First-principles data

Q: What does r²SCAN+rVV10 give for Y2InS (R-3m)?
A: The ε′(633 nm) is -4.3 and the ε_2 at 633 nm is 20.

Q: What does r²SCAN give for Pd5AuAl6 (Cmmm)?
A: The ε′(633 nm) is -4.3 and the ε_2 at 633 nm is 2.8.

Q: What does r²SCAN give for YZrRh2 (P4/mmm)?
A: The ε′(633 nm) is -2.0 and the ε_2 at 633 nm is 12.

Q: What does r²SCAN give for Au6Zn2Ga (C2/m)?
A: The ε′(633 nm) is -18 and the ε_2 at 633 nm is 12.

Task: estimate the r²SCAN result for Th2Hg (I4/mcm).
Answer: ε′(633 nm) -20 and ε_2 at 633 nm 25

Task: estimate the r²SCAN result for Ti2CrCo (P4/mmm).
Answer: ε′(633 nm) 5.0 and ε_2 at 633 nm 24

Q: What does r²SCAN+rVV10 give for SrC18 (P-62m)?
A: The ε′(633 nm) is -0.90 and the ε_2 at 633 nm is 2.3.

Task: estimate the r²SCAN+rVV10 result for CsRb2Te2 (Cmcm).
Answer: ε′(633 nm) 4.2 and ε_2 at 633 nm 0.15

Task: estimate the r²SCAN result for CaMg2In4 (I4/mmm).
Answer: ε′(633 nm) -14 and ε_2 at 633 nm 26

Task: estimate the r²SCAN result for Fe5B6 (Cmmm).
Answer: ε′(633 nm) 2.7 and ε_2 at 633 nm 17

Task: estimate the r²SCAN result for MnNiRhSn (F-43m).
Answer: ε′(633 nm) 1.9 and ε_2 at 633 nm 13

Task: estimate the r²SCAN result for Sc3Zr4Al (Immm).
Answer: ε′(633 nm) 1.3 and ε_2 at 633 nm 25